First-principles data

ZnNi2Ca2 (space group Immm) by r²SCAN -> electric field gradient (EFG) V_zz at calcium nuclei -2.39 ×10²¹ V/m², η_Q(Ca) 0.98, abs(C_Q) for Ca 2.36 MHz, position of the highest-frequency peak in the calcium NQR spectrum 0.454 MHz, electric field gradient (EFG) V_zz at nickel nuclei -4.18 ×10²¹ V/m², η_Q(Ni) 0.66
Pt6Pd5Sc (space group Immm) by r²SCAN -> Re(ε) at 633 nm -17, imaginary part of the dielectric constant at a wavelength of 633 nm 21
cadmium oxide (CdO) (space group I4/mcm) by r²SCAN -> mean Cd Bader volume 17.4 Å^3, mean O Bader volume 14.9 Å^3
MgZn2-type Be2Cr by r2SCAN shifted to the HSE06 gap -> computed blueshift of the absorption onset from the bandgap 0.19 eV, E_onset (direct absorption, α = 10/μm) 1.33 eV, α at 589 nm (direct transitions only) 28 per μm, ideal solar cell efficiency for a 0.5 μm thick absorber with direct absorption only 26.5 %